rev-vdW-DF2 gives an ordered monolayer of the alcohol C10H5F17O (R-OH → RO* + H*, R = 1H,1H,2H,2H-perfluorodecyl, H* on a surface anion) on clean rutile GeO₂ (110) surface (packing density 2.24 molecules/nm², 2 per supercell) (remark: this kind of calculation missed its lab check; sensitive to the slab's thickness) an adlayer thickness from the outermost atom of the uncoated surface to that of the adsorbates, disregarding hydrogen of 10.0 Å.
rev-vdW-DF2 gives an ordered monolayer of the phosphonic acid C2H7O3P (R-PO(OH)2 → RPO3H* + H*, R = ethyl, H* on a surface anion) on clean rutile SnO₂ (110) surface (packing density 4.66 molecules/nm², 2 per supercell) (remark: this kind of calculation missed its lab check; sensitive to the slab's thickness; not every molecule is bonded to the surface) an adlayer thickness from the outermost atom of the uncoated surface to that of the adsorbates, disregarding hydrogen of 4.6 Å.
rev-vdW-DF2 gives an ordered monolayer of the thiol C4H10S (R-SH → RS* + ½ H2, R = butyl) on bare ZrN(100) surface (packing density 4.77 molecules/nm², 1 per supercell) (remark: this kind of calculation missed its lab check) an adlayer thickness from the outermost atom of the uncoated surface to that of the adsorbates, disregarding hydrogen of 6.7 Å.
rev-vdW-DF2 predicts that an ordered monolayer of the alkyne C10H18 (R-C≡CH → RCC* + ½ H2, R = octyl) on bare Ni(111) surface (packing density 5.5 molecules/nm², 2 per supercell) (remark: this kind of calculation missed its lab check) has an adlayer thickness from the outermost atom of the uncoated surface to that of the adsorbates, disregarding hydrogen of 11.2 Å.
rev-vdW-DF2 predicts that an ordered monolayer of the alcohol C12H26O (R-OH → RO* + ½ H2, R = dodecyl) on bare Co(0001) surface (packing density 4.76 molecules/nm², 1 per supercell) (remark: this kind of calculation missed its lab check) has an adlayer thickness from the outermost atom of the uncoated surface to that of the adsorbates, disregarding hydrogen of 13.8 Å.
rev-vdW-DF2 gives an ordered monolayer of the phosphonic acid C12H11O3P (R-PO(OH)2 → RPO3H* + ½ H2, R = biphenyl-4-yl) on bare RuAl(110) surface (packing density 3.99 molecules/nm², 2 per supercell) (remark: this kind of calculation missed its lab check; r2SCAN+rVV10's magnetism here may be an artefact) an adlayer thickness from the outermost atom of the uncoated surface to that of the adsorbates, disregarding hydrogen of 11.4 Å.
rev-vdW-DF2 predicts that an ordered monolayer of the sulfonic acid C10H5F17O3S (R-SO3H → RSO3* + H*, R = 1H,1H,2H,2H-perfluorodecyl, H* on a surface anion) on pristine (10-10) surface of wurtzite ZnO (packing density 2.39 molecules/nm², 2 per supercell) (remark: this kind of calculation missed its lab check) has an adlayer thickness from the outermost atom of the uncoated surface to that of the adsorbates, disregarding hydrogen of 11.6 Å.
rev-vdW-DF2 predicts that an ordered monolayer of the phosphonic acid C12H27O3P (R-PO(OH)2 → RPO3* + H2, R = dodecyl) on bare Pt(111) (3.75 molecules per nm², 1 per cell) (remark: this kind of calculation missed its lab check) has an adlayer thickness from the outermost atom of the uncoated surface to that of the adsorbates, disregarding hydrogen of 13.5 Å.
rev-vdW-DF2 gives an ordered monolayer of the sulfonic acid C12H26O3S (R-SO3H → RSO3* + H*, R = dodecyl, H* on a surface anion) on bare tetragonal SrTiO3(001), TiO2-ended (packing density 2.2 molecules/nm², 2 per supercell) (remark: this kind of calculation missed its lab check) an adlayer thickness from the outermost atom of the uncoated surface to that of the adsorbates, disregarding hydrogen of 9.2 Å.
rev-vdW-DF2 gives an ordered monolayer of the alkyne C10H18 (R-C≡CH → RCC* + ½ H2, R = octyl) on bare Al(111) surface (packing density 4.84 molecules/nm², 1 per supercell) (remark: this kind of calculation missed its lab check) an adlayer thickness from the outermost atom of the uncoated surface to that of the adsorbates, disregarding hydrogen of 10.8 Å.
rev-vdW-DF2 gives an ordered monolayer of the alkyne C14H26 (R-C≡CH → RCC* + ½ H2, R = dodecyl) on bare Au(111) surface (packing density 5.49 molecules/nm², 2 per supercell) (remark: this kind of calculation missed its lab check; without the herringbone reconstruction) an adlayer thickness from the outermost atom of the uncoated surface to that of the adsorbates, disregarding hydrogen of 17.0 Å.
rev-vdW-DF2 gives an ordered monolayer of the carboxylic acid C5H10O2 (R-COOH → RCOO* + ½ H2, R = butyl) on bare Ti(0001) (4.49 molecules per nm², 1 per cell) (remark: this kind of calculation missed its lab check; r2SCAN+rVV10's magnetism here may be an artefact; a carboxylate has bent over, and binds through its carbon too; without spin, though the layer may be magnetic) an adlayer thickness from the outermost atom of the uncoated surface to that of the adsorbates, disregarding hydrogen of 5.8 Å.